{"formula": "HgZnTe2", "sg": "Pna2_1", "xc": "AMSET without the carriers' screening of phonons (r2SCAN's bands fitted to HSE06's, with spin-orbit coupling)", "Fröhlich scattering fraction for holes in the impurity-free crystal at 900 K [%]": 93, "best-to-worst-axis S²σ ratio at 900 K from AMSET, at the hole concentration that maximises the best-axis S²σ": 1.2, "doping-optimised p-type AMSET power factor along the most favourable axis at 900 K [μW/(cm K²)]": 12.0, "σ (p = 10¹⁹ cm⁻³, 900 K, AMSET) [S/cm]": 20, "AMSET carrier mobility at a p-type doping level of 10¹⁹ cm⁻³ and T = 900 K [cm²/(V s)]": 13}
{"formula": "Ag6Ge4Si6P12S", "sg": "I-43m", "case": "temperature: 900, bands: hse06, carriers: holes, doping: 19", "xc": "AMSET without the carriers' screening of phonons (r2SCAN's bands fitted to HSE06's, with spin-orbit coupling)", "Fröhlich scattering fraction for holes in the impurity-free crystal at 900 K [%]": 72, "Fröhlich scattering rate for holes in the pristine material at 900 K [per ps]": 124.4, "σ (p = 10¹⁹ cm⁻³, 900 K, AMSET) [S/cm]": 9, "thermoelectric power from AMSET for 10¹⁹ holes/cm³ at 900 K [uV/K]": 622}
{"formula": "indium(II) sulfide", "sg": "Pnnm", "xc": "AMSET without the carriers' screening of phonons (r2SCAN's bands fitted to HSE06's, with spin-orbit coupling)", "Fröhlich scattering fraction for holes in the impurity-free crystal at 900 K [%]": 93, "best-to-worst-axis S²σ ratio at 900 K from AMSET, at the hole concentration that maximises the best-axis S²σ": 1.8, "doping-optimised p-type AMSET power factor along the most favourable axis at 900 K [μW/(cm K²)]": 8.5, "σ (p = 10¹⁹ cm⁻³, 900 K, AMSET) [S/cm]": 11, "AMSET carrier mobility at a p-type doping level of 10¹⁹ cm⁻³ and T = 900 K [cm²/(V s)]": 7}
{"formula": "Ag2MgGeTe4", "sg": "Pc", "xc": "AMSET without the carriers' screening of phonons (r2SCAN's bands fitted to HSE06's, with spin-orbit coupling)", "Fröhlich scattering fraction for holes in the impurity-free crystal at 900 K [%]": 91, "best-to-worst-axis S²σ ratio at 900 K from AMSET, at the hole concentration that maximises the best-axis S²σ": 1.1, "doping-optimised p-type AMSET power factor along the most favourable axis at 900 K [μW/(cm K²)]": 15.1, "σ (p = 10¹⁹ cm⁻³, 900 K, AMSET) [S/cm]": 25, "AMSET carrier mobility at a p-type doping level of 10¹⁹ cm⁻³ and T = 900 K [cm²/(V s)]": 16}